First-principles data

Task: estimate the HSE06 result for Pb7GaSn (space group #149) (remark: doubtful: it includes the strain energy of another functional's geometry).
Answer: ΔH_mix relative to Pb7Sn2 (P-31m) and Pb7Ga2 (P-31m) -1.835 meV per atom